Simulation summary

1. SnGe3Si2N8 [Pm], -1.5% uniaxial strain along [100]: GGA-PBE mean transverse strain 0.368 %